Simulation summary

wurtzite aluminum nitride, nearest-neighbor Be(Al)–Mg(Al) pair, charge -1, spin 1/2, about Cs symmetry, nucleus: Al with 4 N at 1.87 to 1.90 Å, 1.9 Å from the atom with the most spin, mean of 2 alike
functional: hybrid DFT (HSE06)
remark: the isotropic part lacks core polarization
smallest-magnitude principal value of the ²⁷Al hyperfine tensor: -24.2 MHz
intermediate-magnitude principal value of the ²⁷Al hyperfine tensor: -26.3 MHz
aluminum-27 A-tensor principal value with the largest magnitude: -26.9 MHz

alpha-Al2O3 in R-3c, Na on Al's site, charge +1, spin 3/2, about C3 symmetry, nucleus: Al with 6 O at 1.81 to 2.03 Å, 1.88 Å from the atom with the most spin, mean of 3 alike
functional: hybrid DFT (HSE06)
remark: the ground state is unsure; the isotropic part lacks core polarization
smallest-magnitude principal value of the ²⁷Al hyperfine tensor: -8.51 MHz
intermediate-magnitude principal value of the ²⁷Al hyperfine tensor: -9.51 MHz
aluminum-27 A-tensor principal value with the largest magnitude: -9.66 MHz